First-principles data

* layered hexagonal (held flat) AlN with O on 6.25% of the anion sites and compensating vacancies on 2.08% of the cation sites, clamped to the wurtzite phase's (0001) plane at +2% biaxial strain, Al47N45O3 cell: GGA-PBEsol (remark: the same calculation in HSE06 missed its lab check) calculated E_gap (counting any defect levels) 3.48 eV
* β-Si₃N₄(0001) with a mixed termination of 6.0 NH and 6.0 F per nm², etch step (*N)2(*NH)SiF + HF(g) → (*N)(*NH)SiF2 + *NH (HF breaking the Si-N back bond (to *N)), simulation cell of 1.50 nm²: HSE06-D3(BJ)//r²SCAN+rVV10 (remark: one edge is a state of the slab's back) calculated HOMO–LUMO gap of the thin slab before the step, including surface states 5.01 eV, highest occupied orbital energy of the initial slab on the absolute vacuum scale -6.91 eV, slab conduction band minimum (CBM) including surface states, relative to vacuum, before reaction -1.90 eV
* solid La(C12H19N2)3 (C12H19N2 has SMILES CC(C)N=C(C#CC1CC1)[N-]C(C)C), molecular crystal, P-1, Z = 2 per primitive cell, hypothetical packing taken from the Ho analogue, ordered model of a disordered structure: r²SCAN+rVV10//rev-vdW-DF2 (remark: the same calculation in rev-vdW-DF2 missed its lab check on differences between like compounds) electronic sublimation energy (no vibrational corrections) 202.9 kJ mol⁻¹, estimated sublimation enthalpy ΔH_sub at 298 K (static ΔE_sub − 2RT) 197.9 kJ mol⁻¹
* zircon-type ZrSiO₄, pair made of a substitutional phosphorus impurity at the silicon site and a vacant zirconium site (P(Si)–Va(Zr)), charge 0, spin 1/2, about C1 symmetry, nucleus: Zr with 8 O at 2.12 to 2.28 Å, 4.22 Å from the atom with the most spin: r²SCAN on HSE06 geometries (remark: this charge is never the stable one; the isotropic part lacks core polarization; in a test radical the isotropic part was over 25% off the all-electron value) ⁹¹Zr dipolar hyperfine term T (A∥ = a_iso + 2T) -0.18 MHz
* Ga at the Cu(111)/Ta₂N(0001) coincidence interface (trigonal Ta₂N, Ta-terminated), Cu replaced by a solute atom 1.0 Å from the interface, coverage one solute per 0.72 nm², 13 and 9 surface cells matched, relative rotation 13.9°, Ta₂N strained -1.2% and -1.2%: r²SCAN (remark: not checked against measurements; an idealized interface, with no sites tried inside the Ta2N) impurity segregation energy with respect to the substitutional position in bulk Cu (negative = attractive) -0.16 eV
* clean (111) surface of iridium, band of the C-H stretch of CH3 bonded to N (the lower in wavenumber of 2 such; 2 modes per cell) at the reacting site before the step SiMe3* → SiMe2* + Me* (earlier: SiMe3(NMe2) dissociates at its bond to NMe2), in-plane cell area of 1.0 nm²: GGA-PBEsol avg. bond length (stretching bonds) 1.122 Å
* aqueous cleavage of the Si-O bond of Si(OH)3-OPO(OH)2 (a cluster model of phosphosilicate glass) by HF with H3PO4, 3 additional explicit water molecules, 1 M preassociated etchant, alternative associative pathway, not the lowest path found: LC-ωPBE-D3(BJ)/SMD//B3LYP-D4 (remark: this method missed its lab check) effective activation Gibbs energy at 25 °C (maximum rise above the lowest preceding minimum, reactants included) 47.9 kJ mol⁻¹
* isolated Ag adatom on Mo(211): r²SCAN+rVV10 (remark: this method missed its lab check on metal adatoms; the slab's magnetism may be an artefact) E_ads (vs. isolated atom, negative = bound) -3.387 eV
* polar orthorhombic (Pca21) ZrO2 with In on 6.25% of the cation sites and compensating vacancies on 1.56% of the O sites, (111) film at -2% biaxial strain, one quasi-random Zr30In2O63 cell, uniform polarization reversal with the polar and spacer layers swapping roles: HSE06 on r²SCAN+rVV10 geometries (remark: not checked against measurements) polarization switching barrier 25.2 meV per formula unit
* bare hexagonal La2O3(0001), C atom (bonded to H and 2 C, and to La of the surface) of intact adsorbed acetylacetone (enol), coverage 0.83 per nm²: r²SCAN ΔSCF on r²SCAN+rVV10 geometries (remark: its lab check passed, but had no case like this; at best metastable, as a reacted form is lower; a little less sure, as it converged slowly) E_B(C 1s) (adsorbate-free surface E_vac = 0, calibrated to one experimental line) 288.22 eV
* silicon (111) surface terminated with one OH group per outermost atom, band of the Si-O stretch of OH bonded to Si (5 modes per cell) at the reacting site before the step O-H* + MoO2Cl2 → O-MoO2Cl* + HCl, in-plane cell area of 1.2 nm²: rev-vdW-DF2 (remark: an idealized termination) mean harmonic wavenumber weighted by IR intensity 798 cm-1
* (0001) face of bare cobalt, ordered monolayer of the sulfonic acid C10H5F17O3S (R-SO3H → RSO3* + ½ H2, R = 1H,1H,2H,2H-perfluorodecyl), 1-molecule cell, 3.17 molecules/nm²: r²SCAN+rVV10 on rev-vdW-DF2 geometries (remark: not checked against measurements) monolayer formation energy per molecule from the uncoated substrate and the vapor (negative values favorable) -2.36 eV, work function of the bare surface 5.11 eV
* 4H-silicon carbide (P6₃mc, #186), pair made of a substitutional sulfur impurity at the carbon site and a vacant carbon site (S(C)–Va(C)), 4H polytype, charge +1, spin 1/2, on the hexagonal site of C and the quasi-cubic site of C, about Cs symmetry, nucleus: C with 4 Si at 1.87 to 2.01 Å, 3.46 Å from the atom with the most spin, mean of 2 alike: r²SCAN on HSE06 geometries ∫(ρ↑ − ρ↓) dV over the atom's Voronoi cell 0.049 electrons
* cleavage of the Al–P bond by HF in water for the Al(OH)₂(H₂O)-PH₂ cluster model of AlP, 3 additional explicit water molecules, 1 M etchant, pathway in which the metal first binds the incoming group: r²SCAN-D4/SMD//B3LYP-D4 (remark: this method missed its lab check; the metal has fewer neighbors than in many solids, so may react far more easily than its film; the metal may hold too few waters; ωB97M-V's barriers on metals are below measured ones) effective activation Gibbs energy at 25 °C (maximum rise above the lowest preceding minimum, reactants included) 37.5 kJ mol⁻¹, base-10 logarithm of the per-bond Eyring rate in s⁻¹ at 25 °C and an etchant concentration of 1 mol L⁻¹ 6.2
* Zn₂SnO₄ (P₄₁₂₂) with 12.5% of the Zn sites occupied by Ce (3.1×10²¹ cm⁻³), charge-neutral periodic doping, site bonded to 4 oxygen atoms, cell fixed to the undoped r2SCAN lattice, no spin-orbit interaction: r²SCAN (remark: the same calculation in HSE06 missed its lab check) ΔE_BM (pristine host, rigid-band model, equal electron density) 1.912 eV, electron effective mass from the plasma frequency (undoped host, rigid bands, same n) 0.591 m_e, bare plasma frequency ω_p of the pristine host under rigid-band n-type doping to the same carrier density 2.68 eV
* monoclinic (P21/c) ZrO2 with La on 6.25% of the cation sites and F on 3.12% of the anion sites, stress-free, one quasi-random Zr30La2O62F2 cell: HSE06 on r²SCAN+rVV10 geometries (remark: not checked against measurements) energy relative to the polar orthorhombic Pca2_1 phase -42.3 meV per formula unit
* Ga on Mo's site in free-standing monolayer 2H-MoTe2: rev-vdW-DF2 (remark: such values missed their lab check) transition level ε(-/2-) measured from the VBM 1.26 eV, transition level ε(-/2-) measured down from the CBM -0.15 eV, absolute (-1/-2) transition level (vacuum level = 0) -3.82 eV
* cubic Rh (rhodium metal) (Fm-3m, #225), indium atoms randomly occupying rhodium lattice sites, 12.0 defects per 100 lattice sites: r²SCAN on PBEsol geometries approximate relative contribution of rhodium to the PDOS at E_F 98 %, approximate relative contribution of indium to the PDOS at E_F 2 %
* Si vacancy plus 2 H atoms near the interface of HfO₂ on an Si(001) substrate, 3.1 Å deep in Si, interface 1, top HfO₂/Si(001) interface: HSE (remark: one site in one model; one charge is only metastable; this method missed its lab check) thermodynamic transition level ε(+1/0) relative to the Si valence band maximum -0.16 eV, thermodynamic transition level ε(-1/-2) relative to the Si valence band maximum 1.49 eV
* cubic RhAl (rhodium aluminide) (Pm-3m, #221), helium interstitial (Heᵢ), most favorable position, He surrounded by 1 Al and 1 Rh atoms: r²SCAN partial charge on helium from Bader analysis -0.17 e, V_Bader(He) 3.8 Å³
* amorphous gallium-zinc oxide (2:1 Ga:Zn), Zn atom (bonded to 4 O; 3.28 Å from the defect) at interstitial H (charge +1; as a hydroxyl; nearest metals Ga at 2.3 Å, Zn at 2.6 Å, Zn at 2.6 Å, Ga at 3.1 Å and Zn at 3.1 Å): r²SCAN (remark: such values missed their lab check; a learned potential made the glass) ⁶⁷Zn quadrupolar coupling constant C_Q 22.1 MHz, η (EFG) 0.87
* amorphous indium-gallium oxide (1:2 In:Ga), O vacancy with one H 2.5 Å away (charge 0; as H on metal; the missing O was bonded to 1 In and 3 Ga; the metals nearest to the vacant site are Ga at 1.8 Å, Ga at 2.0 Å, Ga at 2.3 Å, In at 2.6 Å and Ga at 3.2 Å): LAK on r²SCAN geometries (remark: not checked against measurements; a learned potential made the glass; this form is never the stable one in HSE06) In, Ga and H hyperfine-induced ESR width (SD of the full spectrum about its centre) 85.8 mT, overall ESR hyperfine broadening from In, Ga and H nuclei (standard deviation σ, single dominant nucleus excluded) 12.1 mT, spin participation ratio (as a fraction of a cell of about 180 atoms) 0.034
* amorphous In-Ga-Zn-O (In:Ga:Zn = 1:4:1), Ga atom (neighbours O at 1.83, 1.90, 1.94, 1.99 and 2.05 Å; nearest metal Ga at 2.89 Å; 2.41 Å from the defect) at interstitial H (charge +1; as a hydroxyl; nearest metals Ga at 2.4 Å, Ga at 2.4 Å, Ga at 2.8 Å, Zn at 3.0 Å and Ga at 3.1 Å): HSE06 on r²SCAN geometries (remark: such values missed their lab check; a learned potential made the glass) nuclear quadrupole coupling constant C_Q of ⁷¹Ga 22.3 MHz, η (EFG) 0.61
* the reaction Cu(hfac)(cod)(g) + 8/3 NH3(g) → Cu(s) + cod(g) + 3/2 C2H2(g) + 2 CO(g) + 4/3 N2(g) + 6 HF(g), cod: 1,5-cyclooctadiene, hfac: hexafluoroacetylacetonate: rev-vdW-DF2 (remark: this method missed its lab check, putting depositions too far uphill) reaction energy (electronic) 4.74 eV, reaction free energy at 200 °C with each gas at 1 bar -1.98 eV, reaction free energy at 300 °C with each gas at 1 bar -3.24 eV, reaction free energy at 400 °C with each gas at 1 bar -4.50 eV